Q: What does HISS give for interstitial Li in α-quartz SiO2 [P3221] (net spin 1 μB at charge 0 and 0 μB at charge -1) (remark: one charge is never the lowest (negative U); one vibration describes it poorly; such values missed their lab check)?
A: The Huang-Rhys parameter for charge state 0, from the relaxed geometry of charge state -1 is 35, the effective phonon energy at charge 0, 0/-1 configuration coordinate is 60 meV, the Huang-Rhys parameter for charge state -1, from the relaxed geometry of charge state 0 is 66, the effective phonon energy at charge -1, 0/-1 configuration coordinate is 39 meV and the emission FWHM at 0 K for hole capture in charge state -1 is 0.59 eV.

Task: estimate the HSE result for an As_Hf center in monoclinic hafnium oxide [P21/c, No. 14] (net magnetization 0 μB (q = -3), 1 μB (q = -4)) (remark: one charge is never the lowest (negative U); the same atoms are lower as another defect; a lower electronic state was found; it has rearranged away from the named sites; one vibration describes it poorly; such values missed their lab check).
Answer: Huang-Rhys parameter for charge state -3, from the relaxed geometry of charge state -4 100, effective phonon energy at charge -3, -3/-4 configuration coordinate 27 meV and effective phonon energy at charge -4, -3/-4 configuration coordinate 27 meV